Compound, System, Functional, Remark, ¹⁷O QCC (C_Q) [MHz]
amorphous phase of InGaZnO4 (3 K/ps quench), "O atom (bonded to 3 Ga; 3.82 Å from the defect) at interstitial H (charge -1; as H on metal; nearest metals Zn at 1.7 Å, In at 1.8 Å, In at 2.8 Å, Ga at 3.3 Å and Zn at 3.5 Å)", LAK on r2SCAN geometries, such values missed their lab check; a learned potential made the glass; usually not the lowest form at this charge, 3.90